With r2SCAN meta-GGA, we obtain for an extra Al atom in organosilicate glass (SiCOH) with CH2 as a quarter of its bridges (charge 0, mean over cells) (remark: the glass is a bond-switching model) an elastic strain energy of the glass network at the migration transition state of 2.96 eV.